Calculated properties

At the RPBE level, the (0001) facet of Cu<sub>11</sub>As (P-3m1, no. 164) (remark: relaxed again to a volume 8% larger than its try's) shows an adsorption energy of atomic hydrogen at the GGA-RPBE level of -0.08 eV, an adsorption energy of CH<sub>3</sub> calculated with the RPBE functional of 1.27 eV and a relative adsorption energy E<sub>ad</sub>(H) − E<sub>ad</sub>(CH<sub>3</sub>) at the RPBE level of -1.35 eV. According to RPBE, the (001) facet of Cu<sub>3</sub>Ni<sub>5</sub>W (Pmmn, no. 59) has an adsorption energy of atomic hydrogen at the GGA-RPBE level of -0.12 eV, an adsorption energy of OH calculated with the RPBE functional of -0.05 eV and a relative adsorption energy E<sub>ad</sub>(H) − E<sub>ad</sub>(OH) at the RPBE level of -0.07 eV. According to RPBE, the (001) facet of Nb<sub>3</sub>Ta<sub>2</sub>Ti<sub>2</sub>B<sub>4</sub>C<sub>4</sub> (Immm, no. 71) has an adsorption energy of atomic hydrogen at the GGA-RPBE level of -0.79 eV. At the RPBE level, the (0001) facet of ZnTi<sub>2</sub>N (P-3m1, no. 164) (slab: large) shows an adsorption energy of atomic hydrogen at the GGA-RPBE level of 0.04 eV. At the RPBE level, the (0001) facet of Zn<sub>2</sub>Ni<sub>5</sub>LiGeAs (R3m, no. 160) (remark: relaxed again to a volume 8% larger than its try's) shows an adsorption energy of atomic hydrogen at the GGA-RPBE level of -0.57 eV. At the RPBE level, the (0001) facet of PbPd<sub>6</sub>Mn (R-3m, no. 166) shows an adsorption energy of atomic hydrogen at the GGA-RPBE level of -0.33 eV. At the RPBE level, the (0001) facet of Pt<sub>2</sub>Co (P-3m1, no. 164) (slab: large) shows an adsorption energy of atomic hydrogen at the GGA-RPBE level of 0.10 eV, an adsorption energy of CO calculated with the RPBE functional of -0.75 eV and a relative adsorption energy E<sub>ad</sub>(H) − E<sub>ad</sub>(CO) at the RPBE level of 0.85 eV. According to RPBE, the (10-10) facet of NiAs-type BiPt (P6<sub>3</sub>/mmc, no. 194) has an adsorption energy of atomic hydrogen at the GGA-RPBE level of -0.31 eV.